DFT results

Sc2Ti2O7 (C2/m), -0.75% biaxial strain in the (010) plane
functional: rigid-ion Morse (force field)
strain energy E_s: 0.864 meV/atom
mean in-plane stress σ_∥ (positive = tensile): -1.408 GPa

rutile germanium dioxide, -3% isotropic strain within the (001) plane
functional: PET-OMAD-S (machine-learned potential)
strain energy E_s: 21.17 meV/atom
mean in-plane stress σ_∥ (positive = tensile): -12.52 GPa

YSc₂AlN₄ (I4/mmm), uniaxially strained by -3.6% along [001], zero transverse strain
functional: PET-MAD-S 1.6 (machine-learned potential)
strain energy E_s: 24.20 meV/atom
uniaxial stress (tension positive): -19.86 GPa

HfNbV₂O₈ (C2/m), under biaxial strain of +2.4% in the (100) plane, other dimensions fixed
functional: PET-OMat-S (machine-learned potential)
strain energy E_s: 18.08 meV/atom
mean in-plane stress σ_∥ (positive = tensile): 10.12 GPa

lithium fluoride, uniaxial strain ∥ [001]: -1%
functional: MACE-MPA-0 (machine-learned potential)
strain energy E_s: 0.259 meV/atom
uniaxial stress (tension positive): -0.975 GPa

ordered LiGa₀.₅Al₀.₅O₂ (Pc), +1% isotropic strain within the (001) plane
functional: PBEsol
strain energy E_s: 0.843 meV/atom
mean in-plane stress σ_∥ (positive = tensile): 1.614 GPa

ZnSnPAs (I2₁2₁2₁), -2% isotropic strain within the (001) plane
functional: MACE-MPA-0 (machine-learned potential)
strain energy E_s: 5.006 meV/atom
mean in-plane stress σ_∥ (positive = tensile): -1.622 GPa

sodium bismuth sulfide (R3̄m), under biaxial strain of +2.25% in the (0001) plane, other dimensions fixed
functional: MACE-MPA-0 (machine-learned potential)
strain energy E_s: 7.827 meV/atom
mean in-plane stress σ_∥ (positive = tensile): 2.167 GPa